Crystal; Symmetry; System; Method; Remark; ⁶⁷Zn electric quadrupole coupling e²qQ/h [MHz]; Local spin population from Voronoi analysis [electrons]
IGZO; P2/m; Sn–vacancy defect pair (Sn_Ga–V_Ga), Ga and Zn ordered in rows, charge -1, spin 1/2, about C1 symmetry, nucleus: Zn with 4 O at 1.91 to 1.98 Å, 2.3 Å from the atom with the most spin; r2SCAN on HSE06 geometries; this charge is never the stable one; -11.4; 0.035